compound & symmetry & method & density of states within about 0.2 eV of the Fermi energy [states/eV per atom] & mean Fermi speed [10⁵ m/s] \\
\hline
Ta$_2$Ag & I4/mmm & AM05 & 0.614 & 5.502 \\